{"compound": "GeSi3", "space_group": "P3m1", "system": "In_Si (site 8 of 12), 1 in 48", "method": "LDA", "remark": "doubtful: the moment doesn't fit the electron count, so bands are partly filled on this k-mesh", "net spin moment of the cell [μB]": 0.505, "largest spin moment on one atom [μB]": 0.031}
{"compound": "TiAu2MgGe2", "space_group": "R3m", "system": "Sb_Ge (4-fold site), 25% Sb", "method": "RPBE", "remark": "doubtful", "net spin moment of the cell [μB]": 0.001, "largest spin moment on one atom [μB]": 0.001}